Compound	Case	Functional	Remark	Mean Cl-Mo ICOHP (added Cl bonded to 1 Mo) [eV]	Mean Cl-Mo bond order ICOBI (added Cl bonded to 1 Mo)
initially bare (010) surface of α-MoO₃ after O → 2 Cl exchange at 3.1 O sites per nm²	1.29 nm^2 surface supercell	r²SCAN+rVV10	a rebuilt layer, which a real surface needn't reach; from a provisional projection; the slab may be too thin	-4.79	0.90